Calculated properties

Within r2SCAN meta-GGA, TaPt4 [I4/m] is found to have a volume of 15.6 A^3/atom.
TaNb3Pt5 [#44] was studied in r2SCAN meta-GGA, where its volume equals 16.3 A^3/atom.